{"formula": "Y2GeI2", "sg": "R-3m, no. 166", "case": "neutral I vacancy, supercell size: 35 atoms, reference: pure elements", "xc": "PET-OMAD-S+D3(BJ) (machine-learned potential)", "E_f [eV]": 3.60}